Calculated properties

fluorine interstitial close to the amorphous Al₂O₃/amorphous InGaZnO₄ interface (6.3 Å into the amorphous InGaZnO4 from interface 2, bonded to 2 In at charge +1, bonded to 2 In + 1 Zn at charge -1) was studied in HISS (remark: one site in one model; shallow levels aren't counted; includes a wider rearrangement of the stack; the defect moves or rebonds away from this site; its depth differs with its charge), where its stable charge with the Fermi level at the VBM of amorphous InGaZnO4 equals 1 e and its stable charge with the Fermi level at the CBM of amorphous InGaZnO4 equals -1 e.
Lithium at an interstitial site in C (Fd-3m, no. 227) (neutral, 1 unpaired electron, 1e20 defects/cm³) was studied in HSE06 (partly with r2SCAN force constants) + T-matrix and Boltzmann transport (remark: the same calculation in r2SCAN missed its lab check; leaves out scattering by the defect's spin or reorientation; from a small supercell, whose images affect the defect strongly), where its lattice thermal conductivity at 300 K (with only the defect's force-constant change, as if it had no mass) equals 1230 W/(m K).
the gas-phase abstraction Zn(CH3)2 + O → Zn(CH2)(CH3) + OH was studied in transition-state theory with Eckart tunneling on PBE0-D3(BJ)//ωB97X-D3(BJ) (remark: in ωB97M-V at 300 °C it's limited by collisions, so only an upper bound; overstated, as the saddle lies below the reactants; the pair may be trapped as a complex), where its log10 of the rate constant in cm³ molecule⁻¹ s⁻¹ (100 °C, high-pressure limit) equals -9.2, its log10 of the rate constant in cm³ molecule⁻¹ s⁻¹ (200 °C, high-pressure limit) equals -9.2, its log10 of the rate constant in cm³ molecule⁻¹ s⁻¹ (300 °C, high-pressure limit) equals -9.1 and its log10 of the rate constant in cm³ molecule⁻¹ s⁻¹ (400 °C, high-pressure limit) equals -9.1.
The Al recoil in Al1 Sb1 (F-43m, no. 216) (bonded to 4 Sb, 144-atom cell at 0 K, kicked along [-1 -0.72 0.65], 11° from pointing at a bonded neighbour, on a line that passes 0.5 Å from the Sb atom 2.6 Å ahead, one trajectory after a recoil of 18.8 eV) was studied in r2SCAN molecular dynamics, where its potential energy over the perfect crystal's (at 409.02 fs) equals 8.33 eV, its potential energy over the perfect crystal's (at 608.68 fs) equals 10.89 eV, its potential energy over the perfect crystal's (at 910.6 fs) equals 8.84 eV and its potential energy over the perfect crystal's (at 1368.36 fs) equals 7.80 eV.
the gas-phase protolysis Ir(acac)(cod) + (CH3)2NNH2 → Ir(CH3N(CH3)NH)(cod) + Hacac (Hacac: acetylacetone (enol), acac: acetylacetonate, cod: 1,5-cyclooctadiene) was studied in transition-state theory with Eckart tunneling on PW6B95-D3(BJ)//ωB97X-D3(BJ) (remark: the same calculation in ωB97M-V missed its lab check on rates), where its log10 of the rate constant in cm³ molecule⁻¹ s⁻¹ (100 °C, high-pressure limit) equals -26.8, its log10 of the rate constant in cm³ molecule⁻¹ s⁻¹ (200 °C, high-pressure limit) equals -24.5, its log10 of the rate constant in cm³ molecule⁻¹ s⁻¹ (300 °C, high-pressure limit) equals -23.0 and its log10 of the rate constant in cm³ molecule⁻¹ s⁻¹ (400 °C, high-pressure limit) equals -21.9.
Within r2SCAN on HSE06 geometries, a pair made of oxygen-site nitrogen and copper at an interstitial site in monoclinic HfO₂ (charge -1, spin 1/2, on the O site with 4 Hf at a mean 2.20 Å, about C1 symmetry, nucleus: Hf with 7 O at 2.03 to 2.29 Å, 4.3 Å from the atom with the most spin) (remark: hardly checked against measurements for such a metal; this charge is never the stable one; the orbital term is left out, and may be large; the isotropic part lacks core polarization) is found to have an isotropic ¹⁷⁷Hf hyperfine coupling a of 39.1 MHz and an axial ¹⁷⁷Hf hyperfine coupling b (A∥ = a + 2b) of 1.15 MHz.
the reaction O2* → 2 O* on Ru(10-15) precovered with 2.2 tmm per nm² (1.35 nm² cell, tmm: trimethylenemethane) was studied in r2SCAN+rVV10//rev-vdW-DF2 (remark: the same calculation in rev-vdW-DF2 missed its lab check on clean surfaces' barriers; the layer rearranges into a lower form than its reference; counts from the reactant's rearranged layer; the search may have missed a lower arrangement of the layer; no saddle was found on the path), where its energy of the proposed path's top above the separately adsorbed products equals 3.86 eV.
A pair made of magnesium-site gallium and magnesium-site titanium in Mg1 O1 (Fm-3m, no. 225) (charge -1, spin 1, about C2v symmetry, nucleus: Ga with 6 O at 2.18 to 2.43 Å, part of the defect, 2.74 Å from the atom with the most spin) was studied in HSE, where its quadrupole coupling eQVzz/h of ⁶⁹Ga equals -15.5 MHz, its field-gradient asymmetry η equals 0.15, its net spin on the atom (in its Voronoi cell) equals -0.005 electrons, its net s spin on the atom (in its PAW sphere) equals -0.034 electrons, its net p spin on the atom (in its PAW sphere) equals 0.008 electrons and its net d spin on the atom (in its PAW sphere) equals 0.003 electrons.